First-principles data

HSE06 hybrid DFT run on SrGeN2 (space group P21/c, No. 14), point defect V_Sr[0], 32 atoms per supercell finished: computed widest gap near the Fermi level = 2.065 eV, computed gap between filled and empty levels = 1.316 eV, net spin moment of the cell = 2 μB, largest spin moment on one atom = 0.663 μB
PET-MAD-S 1.6 (machine-learned potential) run on In5Au3Sb (space group Imm2, No. 44), (010) surface plane, 13.9 Å thick film finished: surface energy = 0.60 J/m2
r2SCAN meta-GGA run on Ag4RhSc5 (space group P4/mmm, No. 123), (101) surface plane, 6.5 Å thick film finished: mean distance to the nearest neighbour = 2.763 Å, distance between the film's outermost nuclei = 5.928 Å, shortest distance between two atoms = 2.490 Å
r2SCAN meta-GGA run on Bi2Ba9AsO3 (space group P-3m1, No. 164) finished: density of states within about 0.4 eV of the Fermi level = 0.523 states/eV per atom, energy of mixing from Ba3BiO and Ba3AsO in the Pm-3m structure = 4.005 meV/atom
HSE06 hybrid DFT run on Mg2InSbN4 (space group Pmn21), Au substituting for Mg, 1 in 8 (remark: doubtful) finished: computed widest gap near the Fermi level = 0.984 eV
r2SCAN meta-GGA run on CuFe3Sc2 (space group P63/mmc, No. 194), (10-10) surface plane, 4.2 Å thick film finished: surface energy = 1.75 J/m2
HSE06 hybrid DFT run on Ba2PdPH (space group P21/m), (100) surface, 13.0 Å film finished: computed smallest direct gap = 0.684 eV
r2SCAN meta-GGA run on GaMn4Ge (space group Cmcm, No. 63) finished: formation energy = -0.11 eV/atom
HSE06+D3(BJ) run on H2VO3 (space group C2/c, No. 15), point defect Ta_V, Ta doping level: 25% (remark: doubtful) finished: computed widest gap near the Fermi level = 1.249 eV
DFT (PBEsol) run on HgCdTe2 (space group Pmn21, No. 31) finished: energy of mixing from CdTe and HgTe in the P42/mnm structure = 4.436 meV/atom
HSE06 hybrid DFT run on AlCu2Co2 (space group I4/mmm, No. 139), (001) surface plane, 21.3 Å thick film finished: computed band gap = 0.00 eV
HSE06 hybrid DFT run on NiRhMg2Sb2 (space group Ibam, No. 72) finished: density of states within about 0.4 eV of the Fermi level = 0.383 states/eV per atom
r2SCAN meta-GGA run on Al6Pt4Ba (space group P-6m2, No. 187), point defect V_Al[0] (12-fold site), 33-site supercell, all Δμ = 0 relative to the elemental phases finished: formation energy = 2.03 eV
HSE06 hybrid DFT run on Al3Ca4Si (space group Pmm2, No. 25), point defect V_Ca[0] (next to 3 Al and 4 Si), 32 atoms per supercell finished: density of states within about 0.4 eV of the Fermi level = 0.466 states/eV per atom
PET-MAD-S 1.6 (machine-learned potential) run on Zn5PtY2 (space group P21/m, No. 11), point defect Zn_Pt[0], 32-site supercell, all Δμ = 0 relative to the elemental phases finished: formation energy = 1.29 eV
DFT (PBEsol) run on Sc2IrPt (space group P4/mmm) finished: formation energy = -1.11 eV/atom
vdW-DF3-opt2 run on Hg3Zn2Te5 (space group C2), (100) surface, 15.0 Å film finished: computed band gap = 0.77 eV
r2SCAN meta-GGA run on MnTl2Cl2Br4 (space group I4/mmm, No. 139), (101) surface plane, 5.7 Å thick film finished: ionization potential = 6.85 eV
HSE06 hybrid DFT run on TaZrAlO6 (space group P42nm, No. 102) finished: formation energy = -3.17 eV/atom
r2SCAN meta-GGA run on SiSn (space group C2), (100) surface, 13.2 Å film, hydrogen-capped finished: electron affinity = 3.49 eV
TM run on Al7GaAs4Sb4 (space group R3m, No. 160), point defect S_Sb (site 2 of 4), on 1 of 12 sublattice sites finished: computed widest gap near the Fermi level = 0.428 eV, computed gap between filled and empty levels = 0.000 eV
r2SCAN meta-GGA run on AgSbSe3 (space group C2/m, No. 12), (100) surface plane, 13.6 Å thick film finished: computed band gap = 0.00 eV
r2SCAN meta-GGA run on Hf3Ti2W (space group Cmmm) finished: density = 11.55 g/cm³, mean distance to the nearest neighbour = 2.843 Å, lattice constant a = 4.768 Å, lattice constant b = 14.80 Å, lattice constant c = 3.320 Å, mean distance from Ti to its 12 nearest neighbours = 3.086 Å
HSE06 hybrid DFT run on Fe2Ge (space group I4/mmm, No. 139), (100) surface plane, 7.6 Å thick film finished: magnetic moment = 1.95 μB/atom